Crystal, Case, Theory, Remark, Result
reaction Si3H8* → SiH3SiH2SiH2* + H* on Si-terminated MnP-type RhSi(011) (axes b < a < c) precovered with 4.4 CH2CHCH2 per nm², 1.58 nm² cell, rev-vdW-DF2, "the layer rearranges into a higher form than its reference, and a lower one may exist", Si-H distance in the transition state (breaking bond) 1.98 Å; magnitude of the transition state's imaginary frequency (rigid slab) 236 cm-1; net Bader charge on the adsorbate in the transition state 0.05 e; zero-point correction to the forward barrier -0.06 eV
amorphous phase of In-Ga-Zn-O with 2:1:1 cation stoichiometry, "Ga atom (bonded to 4 O at 1.83 to 1.92 Å), defect-free, quenched sample 8", r²SCAN with semicore states, such values missed their lab check; a learned potential made the glass, quadrupole coupling C_Q of ⁷¹Ga 18.1 MHz